Simulation summary

r2SCAN+rVV10 run on beryllium telluride (R-3m, #166) finished: average electron effective mass = 0.37 m_0
r²SCAN run on O6Sb2W (Aea2, #41) finished: E(VB) − E(VB−1) = 0.28 eV
r²SCAN run on B2Rh3Y (P6/mmm, #191) (remark: metallic, and in good metals electrons carry most of the heat) finished: κ_e (Wiedemann–Franz, 300 K) = 24 W m-1 K-1, bulk/shear modulus ratio = 1.99, longitudinal elastic wave velocity (v_l) = 6.51 km s⁻¹, transverse elastic wave velocity v_t = 3.57 km s⁻¹, Debye velocity = 3.98 km s⁻¹, Debye temperature T_D = 503 K, κ_min = 1.4 W m-1 K-1
r2SCAN+U shifted to the HSE06 gap run on CoF7Y (P2_1/c, #14) finished: refractive index n_b at 589 nm = 1.72, index of refraction at 589 nm for light polarized 5° from the c-axis = 1.73, n (λ = 589 nm, E nearly ⊥ bc) = 1.76
r2SCAN+rVV10 run on MnNiSTe (R3m, #160) finished: calculated E_g (with SOC) = 0.00 eV
r²SCAN run on C2MoTi (R3m, #160) finished: Ti 3d PDOS at E_F (states/eV/Ti atom) = 0.092, Mo 4d PDOS at E_F (states/eV/Mo atom) = 0.072, C 2p PDOS at E_F (states/eV/C atom) = 0.008
r2SCAN+rVV10 run on C19H14O2S3 (P-1, #2) finished: average electron effective mass = 8.60 m_0
r²SCAN run on LaMgP2Pd5 (P4/mmm, #123) finished: real part of the dielectric function at 633 nm = -8.5, imaginary part of the dielectric constant at a wavelength of 633 nm = 19